With PBEsol, we obtain for Ti2MoAu [P4/mmm] a lowest ω_opt(Γ) (< 0 if imaginary) of 119.8 cm-1.
Calculations on Pt2Pd7 [P-62m] with PBEsol yield a lowest ω_opt(Γ) (< 0 if imaginary) of -26.00 cm-1.